SevenNet-0 (machine-learned potential) gives hexagonal Bi2Zn (space group P6/mmm, No. 191) (remark: doubtful: it relaxed to a cell whose proportions differ from the given one's by over 8%) a mean atomic volume of 29.8 Å3/atom.
GGA-PBEsol predicts that monoclinic AlGa3N3Sb (space group Pm, No. 6) has a mean atomic volume of 15.6 Å3/atom.
PET-OMat-S (machine-learned potential) gives rhombohedral Ti2Hf5N3 (space group R-3m, No. 166) a mean atomic volume of 15.4 Å3/atom.
HSE gives tetragonal B2PSb (space group I-42d, No. 122) an elastic stiffness c33 of 268.9 GPa, an elastic stiffness c44 of 152.9 GPa, a ν_H of 0.148, a Vickers hardness (empirical model) of 19.50 GPa, a longitudinal acoustic velocity (polycrystalline average) of 7.862 km s⁻¹ and a polycrystalline shear wave velocity of 5.054 km s⁻¹.
MACE-MPA-0 (machine-learned potential) gives tetragonal ordered NiGe0.25Si0.75 (space group P4mm, No. 99) a mean atomic volume of 11.9 Å3/atom.
rev-vdW-DF2 predicts that orthorhombic perovskite MoSrO3 (space group Imma, No. 74) (+6.75% shear strain between [100] and [001]) has an electronic DOS in a window of about ±0.2 eV centered on the Fermi energy of 0.414 states/eV per atom.
RS-DDH+SOC gives triclinic C6H12Se2 (space group P-1, No. 2) a calculated band gap of 4.11 eV.
r²SCAN gives tetragonal Pt2Fe (space group I41/amd, No. 141) (remark: not the ground state) a net magnetic moment μ of 0.00 Bohr magnetons per atom.
r²SCAN predicts that Eu2ZnH6 (space group P-3m1) has a net magnetic moment μ of 1.55 Bohr magnetons per atom.
rVV10 gives triclinic C11H12FIN4O3 (space group P1, No. 1) (at 0.5 GPa) (remark: without LO-TO splitting) an ω_max(Γ) of 3541 1/cm.
PET-OMAD-S (machine-learned potential) gives rhombohedral ScSrS2 (space group R-3m, No. 166) (on the lattice of CaScS2) an elastic stiffness c44 of 93.20 GPa, a ν_H of 0.279, a longitudinal acoustic velocity (polycrystalline average) of 6.588 km s⁻¹, a polycrystalline shear wave velocity of 3.647 km s⁻¹ and a Debye temperature derived from elastic moduli of 452.0 K.
GGA-PBEsol predicts that MnAu3Al (space group P21/m) has a frequency of the lowest Γ-point optical mode (negative values denote imaginary frequencies) of 36.61 1/cm.
EAM (force field) gives monoclinic Ni4FeCo3 (space group Cm, No. 8) a polycrystalline shear modulus in the Voigt-Reuss-Hill approximation of 68.93 GPa, a VRH Young's modulus of 182.4 GPa, a ν_H of 0.323, a longitudinal acoustic velocity (polycrystalline average) of 5.480 km s⁻¹, a polycrystalline shear wave velocity of 2.803 km s⁻¹ and a Debye temperature derived from elastic moduli of 419.6 K.
r²SCAN gives trigonal RhNaRbF6 (space group P312, No. 149) a polycrystalline shear modulus in the Voigt-Reuss-Hill approximation of 7.14 GPa, a VRH Young's modulus of 19.52 GPa, an elastic stiffness c11 of 35.27 GPa, an elastic stiffness c12 of 25.79 GPa, an elastic stiffness c13 of 18.07 GPa and an elastic stiffness c33 of 30.57 GPa.
MVS predicts that trigonal Cd3SSe2 (space group P3m1, No. 156) has a calculated lowest direct band-gap energy E_dir of 1.782 eV.
LDA gives rhombohedral Pd5Co (space group R32, No. 155) (-2% biaxial strain in the (0001) plane) a net magnetic moment μ of 0.62 Bohr magnetons per atom.
r²SCAN predicts that monoclinic HgLi2SiSe3Te (space group Cc, No. 9) has a mean atomic volume of 26.1 Å3/atom.
HSE predicts that rhombohedral AgCO3 (space group R-3c, No. 167) (+3% biaxial strain in the (0001) plane, other dimensions held) has an electronic DOS in a window of about ±0.2 eV centered on the Fermi energy of 0.314 states/eV per atom.
HSE predicts that BaLa2FeS5 (space group I4/mcm) (spins ferromagnetic) has a calculated band gap of 1.65 eV.
As measured, Li2O (Fm-3m) has a bulk modulus of 90 GPa (anti-fluorite). optB88-vdW predicts that antifluorite Li2O has a B_0 of 83 GPa.
B1WC gives Na2AgPS4 (space group I-4) a calculated lowest direct band-gap energy E_dir of 3.008 eV.
GGA-PBEsol gives orthorhombic GaMg5Mn2 (space group Pbam, No. 55) an electronic DOS in a window of about ±0.4 eV centered on the Fermi energy of 0.578 states/eV per atom, a spin polarisation near the Fermi level of -37.34 % and a highest spin moment of any atom of 3.469 μ_B.
PET-MAD-S 1.6 (machine-learned potential) gives rhombohedral ordered In0.8Ga0.2P0.8Sb0.2 (space group R3m, No. 160) a heat of formation of -0.31 eV/atom.
GGA-PBEsol gives monoclinic Co2TaB (space group P21/c, No. 14) a Debye temperature derived from elastic moduli of 509.5 K.
WC gives ZrTiN2 (space group C2/m) (-4.5% uniaxial strain along [100]) an electronic DOS in a window of about ±0.2 eV centered on the Fermi energy of 0.380 states/eV per atom.
PET-OMat-S (machine-learned potential) gives tetragonal Pt7Mn (space group I4/mmm, No. 139) a mean atomic volume of 15.4 Å3/atom.
SG4 gives monoclinic Ti4PbO9 (space group C2, No. 5) (remark: doubtful) an electron effective mass of 4.12 m₀.
v2-sregTM gives rhombohedral Hf2SnSrO6 (space group R3, No. 146) a hole effective mass m_h* harmonically averaged over directions of 1.166 m₀.
GGA-PBEsol gives tetragonal ZnNi3 (space group I4/mmm, No. 139) a mean atomic volume of 10.9 Å3/atom.
HSE06+D3(BJ) predicts that triclinic C19H15NO6S4 (space group P-1, No. 2) (at 0.5 GPa) (remark: doubtful: the cell isn't fully relaxed) has a calculated band gap of 1.65 eV.
r²SCAN predicts that andalusite (Al2SiO5) has a maximum distance from Si to its first-shell neighbors of 1.644 Å.
r2SCAN+rVV10 predicts that trigonal PbHf4Se8Te2 (space group P3m1, No. 156) has an electronic DOS in a window of about ±0.4 eV centered on the Fermi energy of 0.128 states/eV per atom.